Computed values

v2-sregTM gives half-Heusler TiPdGe a hole effective mass (harmonic mean over directions) of 0.835 m_0.
HSE06 hybrid DFT predicts that tetragonal Pd5Ag (P4/mmm) (remark: doubtful: it includes the strain energy of another functional's geometry) has an E_f of -0.04 eV atom⁻¹.